Calculated properties

## monoclinic In$_2$Ga$_2$GeO$_8$ [C2/m], -1% biaxial strain in the (001) plane
r2SCAN results
mean electron effective mass: 0.26 electron masses

## CdSiN2 [I-42d], -1.2% biaxial strain in the (001) plane
GLLB-SC results
mean electron effective mass: 0.32 electron masses

## tetragonal CdPb$_4$S$_5$ [I4/mmm]
PBEsol results
mean electron effective mass: 0.24 electron masses

## Ruddlesden-Popper Sr$_2$SnO$_4$ [I4/mmm], at 6 GPa
LAK results
mean electron effective mass: 0.37 electron masses